Simulation summary

r²SCAN gives beta-lanthanum pentaborate (at 300 K) a phonon thermal conductivity (κ_ph) of 3.9 W/(m K), an isotopically pure κ_ph of 3.9 W/(m K), a phonon thermal conductivity for a grain size of 100 nm of 2.8 W/(m K), a lattice thermal diffusivity of 1.8 mm²/s, an isochoric volumetric heat capacity of 2.19 MJ/(m³ K) and a heat-capacity-weighted anharmonic linewidth (% of frequency) of 1.1.
r²SCAN+rVV10 predicts that Nb₂PS₁₀ [#18] has a r.m.s. amplitude of vibration of niobium parallel to the a axis at 298 K of 0.082 Å, an rms vibrational amplitude of Nb in the b direction at 298 K of 0.107 Å, a root-mean-square displacement of niobium along the c axis at 298 K of 0.123 Å, a r.m.s. amplitude of vibration of phosphorus parallel to the a axis at 298 K of 0.100 Å, an rms vibrational amplitude of P in the b direction at 298 K of 0.129 Å and a root-mean-square displacement of phosphorus along the c axis at 298 K of 0.126 Å.
r²SCAN predicts that BiKP₂S₆ [#4] (at 300 K) has a median heat-carrier MFP of 17 nm, a v_median of heat-carrying phonons of 1.6 km s⁻¹ and a median τ_ph (heat carriers) of 9.7 ps.
r²SCAN predicts that Ca₃Ga₂P₄ [#58] (at 600 K) has an a-axis lattice thermal conductivity of a single 100 nm grain of 0.98 W/(m K), a lattice thermal conductivity κ_L of an individual 100 nm crystallite along the b axis of 1.2 W/(m K) and a lattice thermal conductivity κ_L of an individual 100 nm crystallite along the c axis of 2.3 W/(m K).
r²SCAN predicts that O₄SnTi [#109] (remark: signs depend on the cell's orientation) has a Pockels coefficient r51 of -4.49 pm/V, a Pockels coefficient r13 of 1.74 pm/V and a Pockels coefficient r33 of -1.44 pm/V.
r²SCAN+rVV10 and r²SCAN gives LaRbSe₂ [#166] a frequency of the strongest IR mode of 123 cm-1, an intensity of the strongest infrared line of 661 km/mol, a total integrated IR intensity of 805 km/mol and a highest polar longitudinal optical phonon frequency of 198 cm-1.
r²SCAN + SOC gives electrons in K2Pt [Fm-3m] (remark: The undoped crystal's own electrons and holes change the coefficient by 10 μV/K or more up to 10¹⁸ per cm³ at 900 K, and the second set's often at heavier doping and lower temperature too. Those values hang on the gap, and on giving electrons and holes the same relaxation time. HSE06 gives these bands a gap of 1.79 eV) a 600 K Seebeck coefficient when doped to 1e+18 carriers per cubic centimeter of -619 uV/K, a 600 K Seebeck coefficient when doped to 1e+19 carriers per cubic centimeter of -421 uV/K, a 600 K Seebeck coefficient when doped to 1e+20 carriers per cubic centimeter of -230 uV/K and a 600 K Seebeck coefficient when doped to 1e+21 carriers per cubic centimeter of -86 uV/K.
r²SCAN+rVV10 predicts that AgAlSnTe4 [I-4] (at 300 K) has a frequency at 50% cumulative lattice thermal conductivity of 26 cm-1 and a frequency at 90% cumulative lattice thermal conductivity of 46 cm-1.